First-principles data

Task: estimate the r2SCAN result for monoclinic P21/c HfO2 with 6.25% cation-site Gd doping and 1.56% of O sites vacant for charge compensation (clamped to the polar phase's (001) plane at +2% biaxial strain, in its own lowest orientation, one quasi-random Hf30Gd2O63 cell) (remark: not checked against measurements).
Answer: average low-frequency dielectric constant at constant strain 17.6, strain-clamped static permittivity along the film normal, with both the long axis and the twofold axis in the plane of the film 19.7, mean electronic dielectric constant 4.48, smallest principal value of εr^S (static) 15.1, intermediate principal value of the clamped static dielectric tensor 17.8 and largest eigenvalue of the static dielectric tensor at fixed strain 19.8

Q: What does r2SCAN give for monoclinic P21/c HfO2 co-doped with In (3.12%) and Ta (3.12%) on the cation sublattice (stress-free, one quasi-random Hf30InTaO64 cell)?
A: The average low-frequency dielectric constant at constant strain is 17.9, the smallest principal value of εr^S (static) is 14.7, the intermediate principal value of the clamped static dielectric tensor is 18.6 and the largest eigenvalue of the static dielectric tensor at fixed strain is 20.4.

Task: estimate the PBEsol result for t-Hf0.5Zr0.5O2 (P42/nmc) (clamped to the polar phase's (011) plane at -3% biaxial strain, in its own lowest orientation, one quasi-random Hf16Zr16O64 cell) (remark: the same calculation in r2SCAN+rVV10 missed its lab check; the tetragonal cell is distorted, and is tetragonal only on average).
Answer: average low-frequency dielectric constant at constant strain 19.5, static ε^S33 in the film frame, fourfold axis at ~45° to the film normal 15.6, smallest principal value of εr^S (static) 14.5, intermediate principal value of the clamped static dielectric tensor 20.9 and largest eigenvalue of the static dielectric tensor at fixed strain 23.1

Task: estimate the r²SCAN+rVV10 result for polar orthorhombic (Pca21) ZrO2 with Y on 6.25% of the cation sites and Nb on 6.25% of the cation sites ((001) film at +2% biaxial strain, one quasi-random Zr28Y2Nb2O64 cell) (remark: not checked against measurements).
Answer: average low-frequency dielectric constant at constant strain 28.8, static relative permittivity εr along the film normal at constant strain 30.7, mean electronic dielectric constant 5.07, static dielectric constant for E ∥ a (long axis), clamped cell 22.7, ε22(0), electronic plus ionic, at fixed strain 33.1 and εc at fixed strain (static, polar axis) 30.7

Q: What does PBEsol give for ZrO2 (Pca2₁) ((001) film at +2% biaxial strain) (remark: not checked against measurements)?
A: The average low-frequency dielectric constant at constant strain is 29.0, the static relative permittivity εr along the film normal at constant strain is 29.5, the mean electronic dielectric constant is 5.52, the static dielectric constant for E ∥ a (long axis), clamped cell is 23.9, the ε22(0), electronic plus ionic, at fixed strain is 33.7 and the εc at fixed strain (static, polar axis) is 29.5.

Task: estimate the PBEsol result for a (001) superlattice of rock-salt SrO and BaO (2 and 2 cation planes in turn, stress-free, space group P4/nmm, pseudocubic axes a ≤ b, single domain at 0 K and fixed strain) (remark: not checked against measurements).
Answer: Tr(ε_static)/3 37.9, out-of-plane static dielectric constant 35.8, total (electronic + ionic) dielectric constant along a 39.0, zero-frequency dielectric constant for E ∥ b 39.0 and static dielectric constant along c 35.8

Task: estimate the r²SCAN+rVV10 result for tetragonal (P42/nmc) Hf0.5Zr0.5O2 with Sc on 6.25% of the cation sites and compensating vacancies on 1.56% of the O sites (clamped to the polar phase's (001) plane at -3% biaxial strain, in its own lowest orientation, one quasi-random Hf15Zr15Sc2O63 cell) (remark: this method missed its lab check).
Answer: average low-frequency dielectric constant at constant strain 40.5, static εzz at fixed strain (z along both the film normal and the fourfold axis) 18.3, smallest principal value of εr^S (static) 18.3, intermediate principal value of the clamped static dielectric tensor 45.6 and largest eigenvalue of the static dielectric tensor at fixed strain 57.5

Task: estimate the PBEsol result for HfO2:Si in the polar orthorhombic phase at 6.25% cation substitution, the dopants filling adjacent (010) cation planes in turn (stress-free, Hf30Si2O64 cell) (remark: linear only in small fields).
Answer: average low-frequency dielectric constant at constant strain 23.8, static dielectric constant for E ∥ a (long axis), clamped cell 19.8, ε22(0), electronic plus ionic, at fixed strain 25.5 and εc at fixed strain (static, polar axis) 26.1

Q: What does PBEsol give for gallium- and molybdenum-doped TiO2 anatase (2 Ga and 1 Mo in place of titanium in 16 formula units) (lowest arrangement found, stress-free, space group P-4m2, the ideal anatase cell's axes a ≤ b, single domain at 0 K and fixed strain) (remark: the same calculation in r2SCAN+rVV10 missed its lab check)?
A: The Tr(ε_static)/3 is 42.8, the total (electronic + ionic) dielectric constant along a is 51.5, the zero-frequency dielectric constant for E ∥ b is 51.5 and the static dielectric constant along c is 25.4.

Task: estimate the r²SCAN+rVV10 with PBEsol's Born charges and ε∞ result for the perovskite polymorph of GdScO3 ((001) film at -2% biaxial strain, space group P21/m, pseudocubic axes a ≤ b, single domain at 0 K and fixed strain) (remark: not checked against measurements).
Answer: Tr(ε_static)/3 24.0, out-of-plane static κ 26.5, total (electronic + ionic) dielectric constant along a 20.2, zero-frequency dielectric constant for E ∥ b 25.5 and static dielectric constant along c 26.4

Q: What does LDA give for the Ruddlesden-Popper phase Sr2TiO4 ((001) film at +3% biaxial strain, space group Aea2, the ideal Ruddlesden-Popper cell's axes a ≤ b, single domain at 0 K and fixed strain) (remark: the same calculation in r2SCAN+rVV10 missed its lab check; functionals give different space groups; the cell is polar, so this may be a frozen ferroelectric's response)?
A: The Tr(ε_static)/3 is 67.6, the out-of-plane static κ is 15.9, the total (electronic + ionic) dielectric constant along a is 93.4, the zero-frequency dielectric constant for E ∥ b is 93.4 and the static dielectric constant along c is 15.9.

Task: estimate the HSE06 result for HfO2, tetragonal, S.G. P42/nmc, cation sites 12.5% Lu and 12.5% Ta (stress-free, one quasi-random Hf24Lu4Ta4O64 cell) (remark: the same calculation in r2SCAN+rVV10 missed its lab check; the tetragonal cell is distorted, and is tetragonal only on average).
Answer: average low-frequency dielectric constant at constant strain 46.1, smallest principal value of εr^S (static) 22.3, intermediate principal value of the clamped static dielectric tensor 45.2 and largest eigenvalue of the static dielectric tensor at fixed strain 70.8